Crystal; Symmetry; System; Functional; Remark; Electron affinity [eV]
scheelite-type yttrium orthovanadate; -; (101) facet, 9.1 Å thick layer; DFT-r2SCAN; -; 2.91
tetragonal NaK2SbO4; No. 82; (100) facet, 9.2 Å thick layer; DFT-r2SCAN; -; 3.10
rhombohedral cesium strontium bromide; No. 161; (11-20) facet, 12.5 Å thick layer; DFT-PBEsol; -; 2.41
trigonal rubidium hexafluorohafnate; No. 164; (11-20) facet, 6.1 Å thick layer; DFT-r2SCAN; -; 1.20
monoclinic ordered Cd0.5Hg0.5Se; No. 8; (010) facet, 8.7 Å thick layer; DFT-PBEsol; -; 4.60
BiSeBr; P3m1; sheet, 2 layers; DFT (LDA); doubtful; 4.71
trigonal Ag2CaS2; No. 164; (11-20) facet, 8.3 Å thick layer; HISS; -; 3.12
hexagonal ZnMgSSe; No. 186; (10-10) facet, 6.9 Å thick layer; HLE16; -; 4.22
AgBS2; -; film, in (100) orientation,, slab thickness of about 13 Å, indexed in the ordered cell, S atoms nearest the surface replaced with Te; PBEsol+D3(BJ); -; 4.08
Zr3Hf2S7Se3; -; substitutional Ti on the Hf site (next to 2 S and 4 Se) in a sheet, 1/4 substitution; TASK; -; 5.06
Na4LiI5; Immm; (100) surface, 8.9 Å film; r2SCAN+D4; -; 1.89
monoclinic scandium sesquisulfide; No. 15; (010) facet, 21.7 Å thick layer; N12; -; 4.27
hexagonal Sc4C2SSe; No. 187; (11-20) facet, 5.2 Å thick layer; HISS+SOC; doubtful: this k-mesh is coarse for a metal; 3.12
Cd6S2Se3Te; P31m; (10-10) surface, 6.4 Å film; DFT-PBEsol; -; 3.95
Cr2Mg2O7; -; film, in (110) orientation,, approximately 15 Å thick, indexed in the unit cell of the ordered structure; HISS; doubtful; 4.54
rhombohedral YSr2SbO6; No. 148; (11-20) facet, 5.9 Å thick layer; vdW-DF2; -; 2.97
ZrHf4Se8Te2; -; neutral Zr-on-Hf antisite (site 2 of 4) in a sheet, cell size N_atoms = 30; DFT-r2SCAN; doubtful: the cell may not be fully relaxed; 4.97
orthorhombic AlGa2Sb3; No. 36; (100) facet, 6.5 Å thick layer; TASK; -; 3.89
LiSn3BiTe5; R3m; (11-20) surface, 8.8 Å film; DFT-r2SCAN; -; 3.89
monoclinic VFrTe2; No. 15; (001) facet, 8.5 Å thick layer; DFT-r2SCAN; -; 4.03
monoclinic Ga6Te2Se3S; No. 8; nanosheet, 2-layer-thick film; PBEsol+D3(BJ); doubtful; 3.93
orthorhombic HgCd2O3; No. 44; (010) facet, 10.8 Å thick layer; DFT-HSE06; -; 5.36
monoclinic ordered InP0.5Sb0.5; No. 8; (010) facet, 6.6 Å thick layer; DFT-HSE06; -; 4.32
monoclinic MoCa2O5; No. 5; (100) facet, 8.6 Å thick layer; DFT (LDA); -; 2.69